First-principles data

crystal; symmetry; system; method; remark; result; lab value
cesium potassium phosphide (CsK2P); Fm-3m; -; r2SCAN; -; "density ρ 3.002 g cm⁻³; average nearest-neighbour interatomic distance 3.517 Å; a-axis length 8.121 Å; average Cs-site bond length (8 nearest neighbors) 3.517 Å"; -
magnesium cadmium sulfide (Mg3CdS4); P-43m; -2.25% uniaxial strain along [001]; r2SCAN; -; "density ρ 2.811 g cm⁻³; average nearest-neighbour interatomic distance 2.458 Å; shortest bond length from Mg to its first coordination sphere 2.446 Å; maximum first-shell bond length around magnesium 2.446 Å; mean transverse strain ε_trans 0.946 %"; -
rocksalt aluminium nitride; -; +0.5% biaxial strain in the (001) plane; r2SCAN; -; "density ρ 4.122 g cm⁻³; average nearest-neighbour interatomic distance 2.009 Å; shortest bond length from N to its first coordination sphere 2.009 Å; maximum first-shell bond length around nitrogen 2.027 Å; out-of-plane strain ε_⊥ for the (001) orientation -0.372 %"; unstrained AlN (point group 6mm, P63mc): density = 3.26 g/cm³
CuAsS2; Pnma; -; r2SCAN; -; "density ρ 4.310 g cm⁻³; average nearest-neighbour interatomic distance 2.234 Å; a-axis length 5.931 Å; b-axis lattice constant 3.607 Å; cell length c 14.59 Å; average As-site bond length (3 nearest neighbors) 2.354 Å"; -
cesium gold sulfide (CsAuS); Cmcm; -; PBEsol; -; "density ρ 6.187 g cm⁻³; average nearest-neighbour interatomic distance 2.707 Å; a-axis length 6.930 Å; b-axis lattice constant 8.441 Å; cell length c 6.642 Å; average Cs-site bond length (13 nearest neighbors) 3.770 Å"; -
lead zinc tin sulfide (Pb3ZnSn2S6); C2/m; -; PBEsol; -; "density ρ 6.568 g cm⁻³; average nearest-neighbour interatomic distance 2.627 Å; a-axis length 17.84 Å; b-axis lattice constant 4.086 Å; cell length c 8.155 Å; angle β between the conventional lattice vectors a and c 108.2 °"; -
cadmium copper silicide (CdCu6Si); P-6m2; -; r2SCAN; -; "density ρ 8.625 g cm⁻³; average nearest-neighbour interatomic distance 2.557 Å; a-axis length 5.246 Å; cell length c 4.215 Å; average Cd-site bond length (12 nearest neighbors) 2.630 Å"; -
Mn-Pt compound Mn3Pt; Pm-3m; +1% biaxial strain in the (110) plane; PBEsol; doubtful; "density ρ 12.43 g cm⁻³; average nearest-neighbour interatomic distance 2.566 Å; shortest bond length from Mn to its first coordination sphere 2.566 Å; maximum first-shell bond length around manganese 2.582 Å; out-of-plane strain ε_⊥ for the (110) orientation 1.647 %"; -
CSi3; Cmcm; -; r2SCAN; -; "density ρ 2.688 g cm⁻³; average nearest-neighbour interatomic distance 1.934 Å; a-axis length 7.054 Å; b-axis lattice constant 9.916 Å; cell length c 3.400 Å; average C-site bond length (4 nearest neighbors) 1.952 Å"; -
W-Ti compound W3Ti; P4/mmm; -; r2SCAN; -; "density ρ 15.70 g cm⁻³; average nearest-neighbour interatomic distance 2.741 Å; a-axis length 4.485 Å; cell length c 3.152 Å; average Ti-site bond length (8 nearest neighbors) 2.741 Å"; -
sodium silver iodide (NaAg4I5); I4/mmm; -; r2SCAN; -; "density ρ 6.124 g cm⁻³; average nearest-neighbour interatomic distance 3.044 Å; a-axis length 4.378 Å; cell length c 30.81 Å; average I-site bond length (6 nearest neighbors) 3.091 Å"; -
Hf4LiCu; Cmmm; -; r2SCAN; -; "density ρ 11.42 g cm⁻³; average nearest-neighbour interatomic distance 2.868 Å; a-axis length 4.509 Å; b-axis lattice constant 11.19 Å; cell length c 4.519 Å; first-shell ⟨d⟩ at the Hf site 3.056 Å"; -
SiGe3O8; C2/m; -; r2SCAN; -; "density ρ 5.809 g cm⁻³; average nearest-neighbour interatomic distance 1.821 Å; a-axis length 8.691 Å; b-axis lattice constant 5.644 Å; cell length c 4.359 Å; angle β between the conventional lattice vectors a and c 90.19 °"; -
Li2SiN2; I4/mmm; -; PBEsol; -; "density ρ 1.704 g cm⁻³; average nearest-neighbour interatomic distance 1.785 Å; a-axis length 3.668 Å; cell length c 10.14 Å; average Si-site bond length (2 nearest neighbors) 1.604 Å"; -
lutetium indium gallium nitride (LuIn2GaN4); P3m1; -; r2SCAN; -; "density ρ 7.437 g cm⁻³; average nearest-neighbour interatomic distance 2.085 Å; a-axis length 3.487 Å; cell length c 11.24 Å; average Lu-site bond length (4 nearest neighbors) 2.162 Å"; -
CaMg2BN3; P63/mmc; -; r2SCAN; -; "density ρ 2.342 g cm⁻³; average nearest-neighbour interatomic distance 1.759 Å; a-axis length 3.841 Å; cell length c 15.70 Å; average Ca-site bond length (3 nearest neighbors) 2.218 Å"; -
Hg4MgSeTe4; R3m; -; r2SCAN; -; "density ρ 6.950 g cm⁻³; average nearest-neighbour interatomic distance 2.767 Å; a-axis length 4.588 Å; cell length c 55.68 Å; average Mg-site bond length (4 nearest neighbors) 2.739 Å"; -
TiZrSi2O8; Immm; -; r2SCAN; -; "density ρ 4.601 g cm⁻³; average nearest-neighbour interatomic distance 1.836 Å; a-axis length 5.764 Å; b-axis lattice constant 6.276 Å; cell length c 6.449 Å; average Si-site bond length (6 nearest neighbors) 1.824 Å"; -
Na2SnH6; Fm-3m; -; r2SCAN; -; "density ρ 2.582 g cm⁻³; average nearest-neighbour interatomic distance 2.050 Å; a-axis length 7.602 Å; average Na-site bond length (12 nearest neighbors) 2.688 Å"; -
Hg3Mg2S4Se; R3m; -; HSE06; -; "density ρ 5.629 g cm⁻³; average nearest-neighbour interatomic distance 2.520 Å; a-axis length 4.158 Å; cell length c 50.68 Å; average Hg-site bond length (4 nearest neighbors) 2.575 Å"; -
Ni4Nb4SiGe3; I4mm; -; r2SCAN; -; "density ρ 8.391 g cm⁻³; average nearest-neighbour interatomic distance 2.435 Å; a-axis length 5.097 Å; cell length c 12.99 Å; average bond length from Si to its 4 closest atoms 2.297 Å; average bond length from Ge to its 4 closest atoms 2.365 Å"; -
Ag-Cu-Au-Bi compound Ag4CuAu3Bi4; I-42m; -; PBEsol; -; "density ρ 12.50 g cm⁻³; average nearest-neighbour interatomic distance 2.816 Å; a-axis length 6.168 Å; cell length c 13.42 Å; average Bi-site bond length (9 nearest neighbors) 3.034 Å"; -
Ni-Au-Pd compound Ni3Au3Pd2; C222; -; r2SCAN; -; "density ρ 14.02 g cm⁻³; average nearest-neighbour interatomic distance 2.676 Å; a-axis length 5.477 Å; b-axis lattice constant 7.738 Å; cell length c 5.476 Å; average bond length from Ni to its 12 closest atoms 2.732 Å"; -
Sn2ZnO3; P21/m; -; PBEsol; -; "density ρ 5.731 g cm⁻³; average nearest-neighbour interatomic distance 2.062 Å; a-axis length 7.236 Å; b-axis lattice constant 3.231 Å; cell length c 8.696 Å; angle β between the conventional lattice vectors a and c 90.09 °"; -